orthorhombic Cu2CdGeSe2Te2 (Fmm2, orthorhombic), copper-site silver, doped with 25% silver by rSCAN => electronic DOS in a window of about ±0.4 eV centered on the Fermi energy 0.112 states/eV per atom
monoclinic Sc6Ge2PTe3 (C2/m, monoclinic), neutral scandium monovacancy (site 1 of 2), 36-atom supercell by hybrid DFT (HSE06) => electronic DOS in a window of about ±0.4 eV centered on the Fermi energy 0.157 states/eV per atom